Computed values

Q: What does r2SCAN+rVV10 give for Nb4SnTe (P4mm, #99)?
A: The volume is 20.1 Å³/atom.

Task: estimate the HSE06 hybrid DFT result for Li5Lu3HfPt12Be49Zn2 (Pmm2, #25).
Answer: calculated band gap 0.12 eV